DFT results

1. initially bare Ag(100), after adsorbing 3.0 O per nm², reaction H2O(g) → O(surface) + H2(g), 1.33 nm² cell: RPBE//r2SCAN+rVV10 (remark: r2SCAN+rVV10 missed its lab check) mean reaction energy (from zero up to this coverage) 2.01 eV
2. Br adsorbed on clean Ru(101̄0), coverage 13.1 nm⁻², reaction HBr(g) → Br(surface) + 1/2 H2(g), 0.92 nm² supercell: RPBE//r2SCAN+rVV10 (remark: r2SCAN+rVV10 missed its lab check; a rebuilt layer, which a real surface needn't reach; its electronic state is in doubt; r2SCAN+rVV10's magnetism here may be an artefact) mean reaction energy (from zero up to this coverage) -0.49 eV
3. S adsorbed on clean Ir(100), coverage 3.4 nm⁻², reaction S(g) → S(surface), 1.18 nm² supercell: RPBE//r2SCAN+rVV10 (remark: r2SCAN+rVV10 missed its lab check) mean reaction energy (from zero up to this coverage) -5.37 eV
4. clean ZrN(100) surface after uptake of 14.3 H atoms/nm², reaction 1/2 H2(g) → H(surface), 0.84 nm² supercell: RPBE//r2SCAN+rVV10 (remark: not checked against measurements; a rebuilt layer, which a real surface needn't reach) mean reaction energy (from zero up to this coverage) 0.06 eV, mean reaction energy (from 9.5 per nm² up to this coverage) -0.05 eV
5. initially bare Ge(100), with buckled dimers (p(2×2)), after adsorbing 7.8 Cl per nm², reaction Cl(g) → Cl(surface), 1.28 nm² cell: r2SCAN+rVV10 (remark: this method missed its lab check on metals; a rebuilt layer, which a real surface needn't reach) mean reaction energy (from zero up to this coverage) -3.29 eV
6. GaN(101̄0) with OH singly capping each uppermost Ga and H singly capping each uppermost N, 2.0 OH per nm² of which are substituted by Cl, reaction OH(surface) + 1/2 Cl2(g) → Cl(surface) + 1/2 O2(g) + 1/2 H2(g), 0.99 nm² supercell: RPBE//r2SCAN+rVV10 (remark: not checked against measurements) mean reaction energy (from zero up to this coverage) 1.02 eV
7. O adsorbed on clean Ta(110), coverage 13.0 nm⁻², reaction O(g) → O(surface), 0.92 nm² supercell: rev-vdW-DF2//r2SCAN+rVV10 (remark: r2SCAN+rVV10 missed its lab check) mean reaction energy (from zero up to this coverage) -7.77 eV
8. N adsorbed on clean W(110), coverage 7.1 nm⁻², reaction N(g) → N(surface), 0.85 nm² supercell: r2SCAN+rVV10 (remark: this method missed its lab check) mean reaction energy (from zero up to this coverage) -6.82 eV
9. restructured, hydroxylated h-La₂O₃(0001) surface bearing OH, after OH-to-Br exchange at 2.5 sites per nm², reaction OH(surface) + HBr(g) → Br(surface) + H2O(g), 1.20 nm² supercell: r2SCAN+rVV10 (remark: not checked against measurements; a rebuilt layer, which a real surface needn't reach) mean reaction energy (from 0.8 per nm² up to this coverage) -1.16 eV
10. 4H-SiC(0001̄):H (one H per top C atom) following adsorption of 2.0 O per square nanometre, reaction H2O(g) → O(surface) + H2(g), 0.98 nm² supercell: HSE06//r2SCAN+rVV10 (remark: r2SCAN+rVV10 missed its lab check on metals; a rebuilt layer, which a real surface needn't reach; on the hexagonally stacked one of this polytype's two terraces) mean reaction energy (from zero up to this coverage) 0.65 eV
11. Si(111), with one H on each top Si atom, after adsorbing 5.2 HF per nm², reaction HF(g) → HF(surface, split or whole), 1.15 nm² cell: r2SCAN+rVV10 (remark: this method missed its lab check on metals; a rebuilt layer, which a real surface needn't reach) mean reaction energy (from 3.5 per nm² up to this coverage) -1.16 eV
12. OH-terminated a-Al₂O₃ with 1.8 HCl/nm² adsorbed (rearranged structure), reaction HCl(g) → HCl(surface, split or whole), 1.11 nm² supercell: r2SCAN+rVV10 (remark: not checked against measurements; a rebuilt layer, which a real surface needn't reach; one patch of a glass that a learned potential made) mean reaction energy (from 0.9 per nm² up to this coverage) -1.07 eV
13. F adsorbed on clean Pd(111), coverage 3.8 nm⁻², reaction F(g) → F(surface), 0.79 nm² supercell: r2SCAN+rVV10 (remark: this method missed its lab check; its electronic state is in doubt; r2SCAN+rVV10's magnetism here may be an artefact) mean reaction energy (from zero up to this coverage) -3.39 eV
14. F adsorbed on clean Rh(100), coverage 13.9 nm⁻², reaction HF(g) → F(surface) + 1/2 H2(g), 1.15 nm² supercell: r2SCAN+rVV10 (remark: this method missed its lab check; its electronic state is in doubt) mean reaction energy (from zero up to this coverage) 0.02 eV
15. initially bare Nb(110), after adsorbing 3.3 F per nm², reaction F(g) → F(surface), 0.92 nm² cell: RPBE//r2SCAN+rVV10 (remark: r2SCAN+rVV10 missed its lab check) mean reaction energy (from zero up to this coverage) -5.38 eV
16. clean GaAs(110) surface after uptake of 4.4 H atoms/nm², reaction H(g) → H(surface), 1.35 nm² supercell: RPBE//r2SCAN+rVV10 (remark: r2SCAN+rVV10 missed its lab check on metals) mean reaction energy (from zero up to this coverage) -2.26 eV
17. (101) face of fluorinated anatase TiO₂ (terminal F: 5.2 per nm², bridging F: 5.2 per nm²) after 2.6 O per nm² were each replaced by 2 F atoms, reaction O(surface) + 2 HF(g) → 2 F(surface) + H2O(g), 1.16 nm² supercell: RPBE//r2SCAN+rVV10 (remark: not checked against measurements; a rebuilt layer, which a real surface needn't reach) mean reaction energy (from zero up to this coverage) -0.72 eV, mean reaction energy (from 1.7 per nm² up to this coverage) -0.74 eV
18. clean InP(110) surface after uptake of 1.4 N atoms/nm², reaction 1/2 N2(g) → N(surface), 1.47 nm² supercell: HSE06//r2SCAN+rVV10 (remark: r2SCAN+rVV10 missed its lab check on metals; a rebuilt layer, which a real surface needn't reach; this coverage is unstable against its neighbours, or a lower structure was missed) mean reaction energy (from zero up to this coverage) 0.84 eV
19. initially bare α-MoO3(010), after replacing 7.0 O per nm² by S, reaction O(surface) + 1/2 S2(g) → S(surface) + 1/2 O2(g), 1.29 nm² cell: HSE06//r2SCAN+rVV10 (remark: not checked against measurements; the slab may be too thin) mean reaction energy (from zero up to this coverage) 1.62 eV
20. initially bare amorphous InGaZnO4, after replacing 7.7 O per nm² by S, reaction O(surface) + 1/2 S2(g) → S(surface) + 1/2 O2(g), 1.16 nm² cell: r2SCAN+rVV10 (remark: not checked against measurements; a rebuilt layer, which a real surface needn't reach; one patch of a glass that a learned potential made; the slab may be too thin) mean reaction energy (from zero up to this coverage) 0.68 eV
21. S adsorbed on clean Cu(100), coverage 3.9 nm⁻², reaction S(g) → S(surface), 1.01 nm² supercell: RPBE//r2SCAN+rVV10 (remark: r2SCAN+rVV10 missed its lab check) mean reaction energy (from zero up to this coverage) -4.38 eV
22. initially bare tetragonal SrTiO3(001), SrO-ended, after replacing 5.0 O per nm² by 2 Br each, reaction O(surface) + Br2(g) → 2 Br(surface) + 1/2 O2(g), 1.21 nm² cell: HSE06//r2SCAN+rVV10 (remark: not checked against measurements; a rebuilt layer, which a real surface needn't reach) mean reaction energy (from zero up to this coverage) -0.86 eV
23. fluorinated m-ZrO₂(001) [7.5 bridging F nm⁻², 1.9 O nm⁻² → 2 F each], reaction O(surface) + 2 HF(g) → 2 F(surface) + H2O(g), 1.07 nm² supercell: rev-vdW-DF2//r2SCAN+rVV10 (remark: not checked against measurements; a rebuilt layer, which a real surface needn't reach) mean reaction energy (from zero up to this coverage) -1.59 eV, mean reaction energy (from 0.9 per nm² up to this coverage) -1.54 eV
24. initially clean m-WO₃(001) after O → 2 Cl exchange at 5.5 O sites per nm², reaction O(surface) + 2 HCl(g) → 2 Cl(surface) + H2O(g), 1.08 nm² supercell: rev-vdW-DF2//r2SCAN+rVV10 (remark: not checked against measurements; a rebuilt layer, which a real surface needn't reach) mean reaction energy (from zero up to this coverage) -0.07 eV, mean reaction energy (from 3.7 per nm² up to this coverage) 1.00 eV